Computed values

| Formula | Space group | Method | Result |
|---|---|---|---|
| Cs2RbInCl6 | Pmmn | r2SCAN+rVV10 | magnitude of C_Q(Rb) 5.79 MHz; highest pure quadrupole resonance frequency of rubidium 3.34 MHz; indium electric field gradient (V_zz) 0.00 ×10²¹ V/m² |
| Sc3Co2Ni | P4/mmm | r2SCAN | magnitude of C_Q(Ni) 3.01 MHz; highest pure quadrupole resonance frequency of nickel 1.51 MHz |
| Y3AgAl3Ge2 | P-62m | r2SCAN | magnitude of C_Q(Al) 3.35 MHz; highest pure quadrupole resonance frequency of aluminum 0.930 MHz; germanium electric field gradient (V_zz) -9.81 ×10²¹ V/m²; asymmetry parameter of the electric field gradient at Ge 0.00; magnitude of C_Q(Ge) 46.5 MHz; highest pure quadrupole resonance frequency of germanium 7.75 MHz |
| SrPd2Ga3 | Cmcm | r2SCAN | magnitude of C_Q(Pd) 67.1 MHz; highest pure quadrupole resonance frequency of palladium 18.5 MHz |
| Sc4NiRu2Sn | R-3m | r2SCAN | magnitude of C_Q(Ru) 7.21 MHz; highest pure quadrupole resonance frequency of ruthenium 2.16 MHz; tin electric field gradient (V_zz) -0.09 ×10²¹ V/m²; asymmetry parameter of the electric field gradient at Sn 0.00 |
| ScZnGa6 | Cmmm | r2SCAN | magnitude of C_Q(Zn) 18.7 MHz; highest pure quadrupole resonance frequency of zinc 5.60 MHz |
| Sr3ScV2O9 | P-3m1 | r2SCAN+U | magnitude of C_Q(V) 2.13 MHz; highest pure quadrupole resonance frequency of vanadium 0.454 MHz |
| CsV2WO8 | P-3m1 | r2SCAN+U | magnitude of C_Q(V) 2.32 MHz; highest pure quadrupole resonance frequency of vanadium 0.498 MHz; tungsten electric field gradient (V_zz) 11.1 ×10²¹ V/m²; asymmetry parameter of the electric field gradient at W 0.00 |
| Ba4MnSb4 | P42/nmc | r2SCAN+rVV10 | magnitude of C_Q(Mn) 12.5 MHz; highest pure quadrupole resonance frequency of manganese 3.74 MHz; antimony electric field gradient (V_zz) -7.03 ×10²¹ V/m²; asymmetry parameter of the electric field gradient at Sb 0.79; magnitude of C_Q(Sb) 92.2 MHz; highest pure quadrupole resonance frequency of antimony 25.3 MHz |
| KNaPrNbO5 | P4/nmm | r2SCAN | magnitude of C_Q(Na) 1.71 MHz; highest pure quadrupole resonance frequency of sodium 0.855 MHz; niobium electric field gradient (V_zz) 9.65 ×10²¹ V/m²; asymmetry parameter of the electric field gradient at Nb 0.00; magnitude of C_Q(Nb) 74.7 MHz; highest pure quadrupole resonance frequency of niobium 12.4 MHz |
| HfNb2 | I4/mmm | r2SCAN | magnitude of C_Q(Nb) 30.9 MHz; highest pure quadrupole resonance frequency of niobium 5.15 MHz |
| HfMoAl | Pnma | r2SCAN | magnitude of C_Q(Mo) 2.29 MHz; highest pure quadrupole resonance frequency of molybdenum 0.680 MHz; aluminum electric field gradient (V_zz) 2.18 ×10²¹ V/m²; asymmetry parameter of the electric field gradient at Al 0.68; magnitude of C_Q(Al) 7.74 MHz; highest pure quadrupole resonance frequency of aluminum 2.16 MHz |
| Li2ZrGeS4 | P2/m | r2SCAN | magnitude of C_Q(Ge) 7.84 MHz; highest pure quadrupole resonance frequency of germanium 1.30 MHz |
| ZrVGa2 | Pnma | r2SCAN | magnitude of C_Q(V) 2.99 MHz; highest pure quadrupole resonance frequency of vanadium 0.613 MHz |
| CaPt5As | P4/mmm | r2SCAN | magnitude of C_Q(As) 29.3 MHz; highest pure quadrupole resonance frequency of arsenic 14.6 MHz |
| SmBi2O4I | P4/mmm | r2SCAN | magnitude of C_Q(O) 4.44 MHz; highest pure quadrupole resonance frequency of oxygen 1.21 MHz; iodine electric field gradient (V_zz) 11.2 ×10²¹ V/m²; asymmetry parameter of the electric field gradient at I 0.00; magnitude of C_Q(I) 187 MHz; highest pure quadrupole resonance frequency of iodine 56.1 MHz |